crystal & symmetry & system & method & remark & result \\
\hline
intermetallic Ag$_7$Au$_2$ & C2/m, no. 12 & - & EAM (force field) & - & Debye temperature from elastic constants 207.1 K \\
Ta2WMo2S10 & Cm & - & rVV10 & - & ΔH$_f$ -1.03 eV atom⁻¹ \\
CaAl2SiO6 & Cc & Cd substituting for Al (4-fold site), 1 in 8 & PBEsol & - & total magnetic moment per cell 1 μB; highest spin magnetic moment among all atomic sites 0.322 μB \\
intermetallic Ru$_4$Co$_3$NiAl$_8$ & I4/mmm, no. 139 & - & PBEsol & - & atomic volume 12.4 Å^3/atom \\
intermetallic Mn$_2$Fe & C2/c, no. 15 & - & MACE-MPA-0 (machine-learned potential) & - & frequency of the lowest Γ-point optical mode (negative values denote imaginary frequencies) 133.5 cm-1 \\
Pb$_3$Se$_2$Te(110) surface & P2/m, no. 10 & slab thickness = 7.6 Å & HSEsol & - & CBM depth below vacuum 4.07 eV \\
intermetallic TiCo$_4$Au & F$\bar{4}$3m, no. 216 & Nb dopant on a Ti site, 1 in every 4 substituted & r2SCAN & doubtful & DOS within ~0.4 eV of E$_F$ 0.945 states/eV per atom; spin polarization around the Fermi energy -53.47 %; highest spin magnetic moment among all atomic sites 1.815 μB \\
In$_5$AlAs$_2$P$_2$Sb$_2$ & Pm, no. 6 & - & LDA & doubtful: it includes the strain energy of another functional's geometry & ΔH$_f$ -0.17 eV atom⁻¹ \\
In$_6$Al$_2$PtO$_8$ (indium aluminum platinum oxide) & Fm$\bar{3}$m, no. 225 & - & PBEsol & - & bulk modulus K 142 GPa \\
RhAsP & P1 & neutral Rh-on-P antisite (site 2 of 2), 36-atom cell & r2SCAN & - & calculated largest energy gap near the Fermi level 0.445 eV; calculated HOMO-LUMO gap 0.445 eV \\
CdNiF$_4$ (cadmium nickel fluoride) & Cmmm, no. 65 & - & r2SCAN & - & atomic volume 13.1 Å^3/atom \\
In$_8$PAs$_7$ & R3m, no. 160 & - & r2SCAN & - & ΔH$_f$ -0.39 eV atom⁻¹ \\
MnFeSi2 & P4/mmm & neutral Fe-on-Mn antisite, 32-atom cell & r2SCAN & - & average outward breathing displacement of the defect's nearest neighbours 0.004 Å; maximum host-atom displacement Δr$_{max}$ 0.015 Å \\
SrRh2Al2 & P4/nmm & (100) surface, 8.6 Å film & LDA & - & work function Φ 3.47 eV \\
YGaO3 & C2/c & neutral O vacancy (site 1 of 3), 40-atom cell & LC-ωPBE & - & calculated largest energy gap near the Fermi level 8.767 eV; calculated HOMO-LUMO gap 8.767 eV \\
NiAs-type palladium monotelluride & - & W dopant on a Pd site, 1 in every 16 substituted & r2SCAN & - & lattice parameter a 4.187 Å; c-axis lattice parameter 5.743 Å; average distance from the dopant site to its 8 nearest neighbors 2.797 Å; volumetric strain based on volume per atom 0.324 % \\